Simulation summary

r2SCAN ΔSCF on r2SCAN+rVV10 geometries run on clean monoclinic HfO2(-111) slab, F atom (bonded to S, and to Hf of the surface) of intact adsorbed SF6, surface concentration Γ = 0.76 nm⁻² (remark: its lab check passed, but had no case like this; less sure, as electrons probably drifted into a level that the hole pulls down) finished: F 1s binding energy (referenced to the vacuum level of the adsorbate-free surface, calibrated to one measured line) = 694.15 eV
r2SCAN ΔSCF on r2SCAN+rVV10 geometries run on amorphous Al2O3 surface with OH at an areal density of 7.2 nm⁻², F atom (bonded to Mo; accepting an H bond from O; F-Mo 1.95 Å) of intact adsorbed MoF6, surface concentration Γ = 0.90 nm⁻² (remark: its lab check passed, but had no case like this; one small patch, and a learned potential made the glass; the surface is metastable, as it has a lower form; includes a rearrangement of the slab; at best metastable, as a reacted form is lower; a bond of the surface opens) finished: F 1s binding energy (referenced to the vacuum level of the adsorbate-free surface, calibrated to one measured line) = 689.55 eV
PBEsol ΔSCF on r2SCAN+rVV10 geometries run on β-Si3N4(0001) termination carrying 6.0 NH2 + 6.0 NH per nm², F atom (in F5H5HfN3W; bonded to W; accepting an H bond from N; one of 3 alike) of the adsorbed product of the step Hf-N-H* + WF6 → Hf-N-WF5* + HF (earlier: HfCl4 binds at N-H and loses Cl as HCl, then NH3 replaces the grafted group's Cl with NH2, releasing HCl (three times)), surface concentration Γ = 0.67 nm⁻² (remark: its lab check passed, but had no case like this; the product may have lower forms) finished: F 1s binding energy (referenced to the vacuum level of the adsorbate-free surface, calibrated to one measured line) = 689.07 eV
HSE06 ΔSCF on r2SCAN+rVV10 geometries run on bare Si(100) in the p(2×2) buckled-dimer reconstruction, F atom (bonded to Si of the surface) of reacted SiMe3F (split into C3H9Si (on Si) and F (on Si)), surface concentration Γ = 0.85 nm⁻² (remark: its lab check passed, but had no case like this; other products may be lower) finished: F 1s binding energy (referenced to the vacuum level of the adsorbate-free surface, calibrated to one measured line) = 690.34 eV
r2SCAN ΔSCF on r2SCAN+rVV10 geometries run on α-cristobalite SiO2(101) with 4.9 single silanols per nm², F atom (in F5W; bonded to W; accepting an H bond from O; one of 5 alike) of the adsorbed product of the step O-H* + WF6 → O-WF5* + HF, coverage 0.61 per nm² (remark: its lab check passed, but had no case like this; the product may have lower forms; less sure, as electrons probably drifted into a level that the hole pulls down) finished: F 1s binding energy (referenced to the vacuum level of the adsorbate-free surface, calibrated to one measured line) = 692.14 eV